DFT results

Compound  Space group  Functional  Absolute DOS spin polarization at E_F [%]  Energy of the lowest non-ferromagnetic order relative to the ferromagnetic state [meV per magnetic atom]
MnSbO₄  #109  r2SCAN+rVV10  100  24.5